DFT results

a free-standing (001) film of 6 cation layers cut from anatase (I41/amd) TiO2, 2×2 cell, with 6 HF taken up on each face per 57 Å² cell; r2SCAN+rVV10 (remark: not checked against measurements); mean d(M–OH) for surface OH bonded to 3 cations: 2.12 Å; average Bader charge of surface OH bonded to 3 cations: -0.63 e; avg. Bader charge of surface H2O (no cation bonds): 0.10 e